First-principles data

crystal, symmetry, system, method, workfunction [eV]
Sm2Ga2Te, R-3m, (01-15) surface, r²SCAN+rVV10, 3.7
Sc2Rh3Ge5(010) surface, C2/c, -, r2SCAN, 4.6
PdPtSi2(11-1) surface, P2_1/m, -, r2SCAN, 4.8
Li4BaPd2(310) surface, P4_2/mnm, -, r2SCAN, 2.9
CaPd2As(101) surface, Pnma, -, r2SCAN, 3.0
Sc2SbS(101) surface, Pnma, -, r2SCAN, 3.7
Zr2RhCu, Fm-3m, (110) surface, r²SCAN+rVV10, 3.9
ScNiCu(011) surface, Cmcm, spin-unpolarized, r2SCAN, 3.6